DFT results

According to r²SCAN+rVV10, rhombohedral Ba₁₀N₅Br₄Cl (space group R3̄m) has a net spin moment of 0.00 μ_B/atom. According to r2SCAN, Y2ScMg2Ga (space group P4/mmm) (remark: the magnetic order is undecided) has a net spin moment of 0.00 μ_B/atom.